Within LAK on r2SCAN geometries, an O atom (bonded to 1 In, 1 Ga and 2 Zn; 2.68 Å from the defect) at an O vacancy holding one H (charge +1; as H on metal; the missing O was bonded to 1 In, 1 Ga and 2 Zn; nearest metals Zn at 1.7 Å, Zn at 1.9 Å, Ga at 2.2 Å, In at 2.5 Å and Zn at 3.1 Å) in underdense amorphous InGaZnO₄ of density 4.75 g/cm³ (remark: such values missed their lab check; a learned potential made the glass) is found to have a C_Q(¹⁷O) of 2.61 MHz.